Calculated properties

1. Pd<sub>7</sub>Sr<sub>3</sub>Si<sub>2</sub> in R-3m, No. 166: DFT (r2SCAN) bulk elastic modulus 87 GPa
2. BaCo2Ga9 in P6/mmm: DFT (r2SCAN) Fermi-level density of states 0.14 per eV per atom
3. GaRhY in Pnma, No. 62: DFT (r2SCAN) Fermi-level density of states 0.66 per eV per atom
4. InHgTlCl<sub>4</sub> in C2/m, No. 12: r²SCAN+rVV10 computed energy gap 2.82 eV
5. K<sub>3</sub>Ta<sub>3</sub>O<sub>12</sub>B<sub>2</sub> in P-62m, No. 189: DFT (r2SCAN) effective mass of conduction electrons within the a–b plane 0.90 m_e, electron effective mass along the c axis 0.40 m_e
6. tin(II) sulfate in P-1, No. 2: r²SCAN+rVV10 shifted to the HSE06 gap real part of the refractive index at 589 nm with the electric field 39° off the b axis 1.86, n at 589 nm along the indicatrix axis 51° from the crystallographic c axis 1.90, n at 589 nm along the indicatrix axis 39° from the crystallographic c axis 1.92
7. SrGe2O5 in P-1: DFT (r2SCAN) valence-band separation E<sub>v1</sub> − E<sub>v2</sub> 0.15 eV
8. BaAs<sub>2</sub>S<sub>4</sub> in Cc, No. 9: r²SCAN+rVV10 average net Bader charge per Ba atom 1.55 e, average net Bader charge per As atom 0.86 e, average net Bader charge per S atom -0.81 e